Computed values

Task: estimate the rev-vdW-DF2//r2SCAN+rVV10 result for the etch step HBr(g) → Br (on 1 Si) + H (on 1 N) (HBr splitting its H-Br bond, starting over Si and N) on bare β-Si3N4(10-10) slab (1.32 nm² cell) (remark: not checked against measurements; other bonds change too).
Answer: ΔE of the same dissociation, separated reactants to lowest-energy product found, bonding not necessarily as in the equation -3.98 eV

Task: estimate the rev-vdW-DF2//r2SCAN+rVV10 result for the etch step CCl4(g) → CCl3 (on 2 Re) + Cl (on 3 Re), where the CCl3 is held only through its Cl, with no bond from its C to the surface (CCl4 breaking its C-Cl bond) on bare Re(0001) (1.05 nm² cell) (remark: not checked against measurements).
Answer: ΔE of the same dissociation (separated reactants → most stable product found, not necessarily bonded as written) -3.43 eV